DFT results

compound & space group & system & functional & remark & extinction coefficient at 589 nm \\
\hline
ordered Mg$_{0.25}$Hg$_{0.75}$Se$_{0.5}$Te$_{0.5}$ & Cmm2, no. 35 & in the unit cell of MgCd$_3$Se$_2$Te$_2$ & r²SCAN0 & doubtful & 0.462 \\
ordered AgCNTe$_{0.75}$S$_{0.25}$ & Pm, no. 6 & biaxial ε$_∥$ = +3%, (001) plane & HSE06 & doubtful & 0.000 \\
Li$_4$CdN$_2$ & C2/m, no. 12 & biaxial ε$_∥$ = +1.2%, (0001) plane & r2SCAN & doubtful & 0.246 \\
PbS & Cmcm, no. 63 & - & HSE06 & doubtful & 0.247 \\
AlBiSe & Pnma & on the lattice of AlBiTe & mBEEF & doubtful & 0.654 \\
BaYCuNiO$_5$ & P4mm, no. 99 & - & PBEsol & doubtful: two programs disagree under PBEsol & 1.975 \\
VNiGe & P$\bar{6}$m2, no. 187 & shear strain of +4.5% between the [0001] and [1$\bar{1}$00] directions & PBEsol & doubtful: two programs disagree under PBEsol & 2.595 \\
BaBi$_2$S$_4$ & Cmcm, no. 63 & - & PBEsol & doubtful & 0.893 \\